rev-vdW-DF2 run on bilayer of GaSe-type GaInSe2 (Se-Ga-In-Se from the bottom) in AbbA CaaC stacking, stacking listed bottom to top, anions in uppercase (remark: not checked against measurements; sensitive to the choice of valence shells) finished: energy relative to AbbA BccB stacking = 4.41 meV per unit cell, interlayer spacing between the facing atomic planes = 3.122 Å
r²SCAN+rVV10 run on bilayer of GaSe-type Ga2SeTe (Se-Ga-Ga-Te from the bottom) on GaSe-type Ga2SeTe (Te-Ga-Ga-Se from the bottom) with its upper layer shifted 5/12 of the cell's long diagonal from AbbA AbbA stacking, sites lettered from the bottom, anions in capitals, AbbA BccB is at 1/3 (remark: not checked against measurements) finished: energy relative to AbbA BccB stacking = 10.11 meV per unit cell, interlayer spacing between the facing atomic planes = 3.305 Å, electrostatic potential step (vacuum above minus below) = -6.1 mV
LDA run on parallel GaS bilayer at 50% of the interlayer displacement from AbbA BccB to AbbA CaaC stacking, biaxial strain of -2%, stacking sequence read from the bottom up, capital letters denote anions (remark: not checked against measurements) finished: energy relative to AbbA BccB stacking = 11.55 meV per unit cell, interlayer spacing between the facing atomic planes = 3.173 Å
LDA run on parallel bilayer of GaSe-type AlSe in AbbA AbbA stacking, stacking listed bottom to top, anions in uppercase (remark: not checked against measurements) finished: energy relative to AbbA BccB stacking = 50.08 meV per unit cell, interlayer spacing between the facing atomic planes = 3.836 Å
LDA run on parallel bilayer of GaSe-type InTe midway between AbbA BccB and AbbA CaaC stacking, stacking listed bottom to top, anions in uppercase (remark: not checked against measurements) finished: energy relative to AbbA BccB stacking = 28.77 meV per unit cell, interlayer spacing between the facing atomic planes = 3.279 Å
optB86b-vdW run on parallel bilayer of GaSe-type AlSe on GaSe in AbbA AbbA stacking, bottom-up stacking notation, uppercase anions, strained into a commensurate 1×1 cell (remark: not checked against measurements; sensitive to the choice of valence shells) finished: energy relative to AbbA BccB stacking = 67.42 meV per unit cell, interlayer spacing between the facing atomic planes = 3.858 Å
LDA run on bilayer of GaSe-type Ga2SSe (S-Ga-Ga-Se from the bottom) on GaS in AbbA AbbA stacking, bottom-up stacking notation, uppercase anions, strained into a commensurate 1×1 cell (remark: not checked against measurements) finished: energy relative to AbbA BccB stacking = 55.41 meV per unit cell, interlayer spacing between the facing atomic planes = 3.723 Å, electrostatic potential step (vacuum above minus below) = 210.2 mV
r²SCAN+rVV10 run on bilayer of GaSe-type GaInS2 (S-Ga-In-S from the bottom) midway between AbbA BccB and AbbA CaaC stacking, stacking listed bottom to top, anions in uppercase (remark: not checked against measurements) finished: energy relative to AbbA BccB stacking = 17.00 meV per unit cell, interlayer spacing between the facing atomic planes = 3.221 Å, electrostatic potential step (vacuum above minus below) = -780.5 mV
optB86b-vdW run on a bilayer of GaSe-type In2SSe (S-In-In-Se from the bottom) in AbbA CaaC stacking, sites lettered from the bottom, anions in capitals (remark: not checked against measurements; sensitive to the choice of valence shells) finished: energy relative to AbbA BccB stacking = 2.91 meV per unit cell, interlayer spacing between the facing atomic planes = 2.993 Å